Calculated properties

With LDA, we obtain for a (110) film of HfC (about 10 Å thick, with S for the outermost C) a mean distance to the nearest neighbour of 2.227 Å, a height between the outermost atoms of 9.012 Å and a distance from a replaced site to the nearest atom of the rest of the film of 2.369 Å.